Simulation summary

With DFT-PBE, we obtain for the Ti-Hf-Nb-Ru compound TiHfNb3Ru5 (Pm) a mean distance from the Hf site to its 14 nearest neighbours of 2.948 Å.
With DFT-PBEsol, we obtain for HfNbMo2 (P2/m) a mean distance from the Hf site to its 14 nearest neighbours of 2.996 Å.